Computed values

- H2Se/anatase TiO2(101) adsorption system with a bare substrate, coverage 0.86 per nm², intact: r2SCAN+rVV10 (remark: not checked against measurements) ΔE_ads (negative means binding) -0.71 eV
- reaction Co(tmeda)* → Co* + tmeda* on Co(0001), tmeda: tetramethylethylenediamine: r2SCAN+rVV10//rev-vdW-DF2 (remark: the same calculation in rev-vdW-DF2 missed its lab check) energy barrier for the surface reaction from the adsorbed initial state 1.62 eV
- methyl-functionalized amorphous SiO2 (model of SiOCH) with 2.8 Si-CH3/nm² and 1.4 OH/nm², MoO2Cl2 adsorbed on a full inhibitor layer of acetylacetone (enol) (bound by Hacac + OH* → C5H7O2* + H2O; 0.7 per nm²), 1.45 nm² cell: transition-state theory on ωB97M-V//r2SCAN+rVV10 (remark: not checked against measurements; one patch of a glass that a learned potential made; the slab may have a lower form; with estimated vibrations) log10 k_des (k_des in s⁻¹) for desorption of the intact molecule at 250 °C 12.9
- amorphous form of InGaZnO4, Ga atom (with a share of the trapped electrons; neighbours O at 1.92, 1.94 and 1.94 Å; nearest metal Zn at 2.48 Å; 3.1 Å from the defect) at interstitial H (charge -1; as a hydroxyl; nearest metals Ga at 2.4 Å, Ga at 2.5 Å, Zn at 2.8 Å, Ga at 2.9 Å and Ga at 3.1 Å): DFT-r2SCAN (remark: not checked against measurements; a learned potential made the glass; metals trap two of the electrons, and in HSE06 such forms are almost never as stable as charge +1; without the cell's charged background, about 0.2 eV higher per unit of positive charge; with the core hole its sign may differ) initial-state contribution to the Ga 1s binding energy shift from the average over Ga atoms in the defect-free film -0.12 eV, initial-state Ga 1s core-level shift (CLS) from the same atom's binding energy in the pristine structure -0.06 eV
- Al(CH3)2Cl(ads) → Al(CH3)Cl(ads) + CH3(ads) on θ-CuAl2(001) (Al termination, acetylacetonate precoverage 2.2 nm⁻²), 1.83 nm² cell, acac: acetylacetonate: r2SCAN+rVV10//rev-vdW-DF2 (remark: the same calculation in rev-vdW-DF2 missed its lab check on clean surfaces' barriers; the surface itself rearranges; the layer has a lower arrangement that the search missed) energy barrier for the surface reaction from the adsorbed initial state 0.76 eV
- the reaction SiBrN(CH3)2* → SiN(CH3)2* + Br* on Si-terminated Mo3Si(110): harmonic transition-state theory on r2SCAN+rVV10//rev-vdW-DF2 (remark: the same calculation in rev-vdW-DF2 missed its lab check on barriers) log₁₀ of the forward rate constant kf (s⁻¹) at 200 °C 9.0, log₁₀ of the forward rate constant kf (s⁻¹) at 300 °C 9.9, log₁₀ of the forward rate constant kf (s⁻¹) at 400 °C 10.6, lg(k_rev/s⁻¹) at 300 °C, site-normalised, unit coverages 11.1
- the gas-phase dissociative electron attachment e⁻ + Ru(cod)(CO) → Ru(CO)⁻ + cod, cod: 1,5-cyclooctadiene: B2GP-PLYP-D3(BJ)//ωB97X-D3(BJ) (remark: not checked against measurements; spin-contaminated) thermochemical onset at 0 K 2.11 eV
- amorphous In-Ga-Zn oxide (In:Ga:Zn = 2:1:2), O atom (neighbours Ga at 1.85 Å (which has 4 O), Ga at 1.92 Å (5 O), Zn at 1.99 Å (4 O)), defect-free, quenched sample 3: HSE06 ΔSCF on r2SCAN geometries (remark: not checked against measurements; a learned potential made the glass) O 1s core-level binding energy shift relative to the O average in the defect-free film 0.02 eV
- process CHF2OCH3(g) + e⁻ → CHF2(g) + OCH3⁺(g, rearranged) + 2e⁻, parent molecule: difluoromethyl methyl ether: CCSD(T)//ωB97X-D3(BJ) thermochemical onset at 0 K 11.49 eV
- hexagonal GaN, As_N defect, net spin 1 μB at charge +1 and 0 μB at charge 0: DFT-HSE06 ΔQ (+1/0) 1.39 amu^½ Å, maximum ionic displacement between the +1 and 0 charge states 0.08 Å
- reaction SiOH* → OH* + Si* on Si-terminated tetragonal WSi2(112): harmonic transition-state theory on r2SCAN+rVV10//rev-vdW-DF2 (remark: the same calculation in rev-vdW-DF2 missed its lab check on barriers; no saddle, as the path falls straight to the products) log₁₀ of the forward rate constant kf (s⁻¹) at 200 °C 7.1, log₁₀ of the forward rate constant kf (s⁻¹) at 300 °C 8.1, log₁₀ of the forward rate constant kf (s⁻¹) at 400 °C 8.7, lg(k_rev/s⁻¹) at 300 °C, site-normalised, unit coverages 3.5
- gas-phase reaction Zr(SiH3)(OMe)3 → Zr(SiH3)(OMe)2 + OMe: PBE0-D3(BJ) d_reactant(Zr-O), leaving ligand 1.909 Å, summed Wiberg-Mayer bond order to the departing ligand 1.03, compliance-based force constant of the bond that breaks 394 N/m, total Bader charge of the departing ligand in the reactant complex -0.64 e, vertical bond dissociation energy, electronic energy only 515 kJ/mol